InGaPSb (Pmm2), neutral Ga vacancy (next to 2 P and 2 Sb), 32-atom cell by r²SCAN → average nearest-neighbor outward relaxation at the defect site -0.224 angstrom, maximum host-atom displacement Δr_max 0.472 angstrom
Mg2Pd3Si (R-3m, No. 166), v_Si×, 24-atom cell by GGA-PBEsol → electronic density of states near the Fermi level (within about 0.4 eV) 0.338 states/eV per atom
MnRh5In4 (P4/mmm, No. 123), (110) surface plane, 4.5 Å film by HSE03 → magnetic moment 0.5 Bohr magnetons per atom
Sc2InAlC (P4/mmm, No. 123), Sn_In, 1 in 6 by TM (remark: doubtful: it includes the strain energy of another functional's geometry) → substitutional energy -0.5 eV
La5NS4 (I4/mmm, No. 139) by r2SCAN+rVV10 → computed band-gap energy 0.0 eV
α-iron disilicide, Pt_Si, 1 in 16 by MS-PBEl → electronic density of states near the Fermi level (within about 0.4 eV) 0.277 states/eV per atom
Cu2SnBi (P-3m1, No. 164), (10-10) surface plane, 3.7 Å film by r²SCAN → avg. NN distance rNN 2.605 angstrom, extent of the slab's atomic coordinates along the surface normal 2.157 angstrom, minimum interatomic distance 2.534 angstrom
La2Rh2Au (Cmmm), (110) surface, 11.4 Å film by MGGAC → electronic density of states near the Fermi level (within about 0.2 eV) 0.540 states/eV per atom
K2Pd2CoS4 (Fmmm, No. 69), (110) surface plane, 7.9 Å film by LDA → work function φ 4.4 eV
Au2In (I4/mcm) by HSE12s → computed band-gap energy 0.0 eV
Ta4AuSiC2 (P-6m2, No. 187), (11-20) surface plane, 7.9 Å film by HSE → electronic density of states near the Fermi level (within about 0.2 eV) 0.255 states/eV per atom
MgCdZnSe3 (P63mc), (10-10) surface, 3.6 Å film by GGA-PBEsol → E_surf 0.3 J m⁻²
TaNbV10 (C2/m, No. 12) by PBEsol+DMFT → largest long-lived d-shell local moment in the paramagnetic state 0.368 Bohr magnetons, largest equal-time local magnetic moment of any d shell 1.914 Bohr magnetons, QP mass enhancement 1.313
Ca2PtAl3 (P6_3/mmc, No. 194), B_i×, 36-atom cell by r²SCAN → maximum host-atom displacement Δr_max 0.339 angstrom
CsAcS2 (R3m, No. 160) by HISS → computed largest Eg near the Fermi energy 4.137 eV, computed HOMO-LUMO energy gap ΔEHL 4.137 eV
NP-LaPdSn, (001) surface plane, 11.9 Å film by r²SCAN → E_surf 1.2 J m⁻²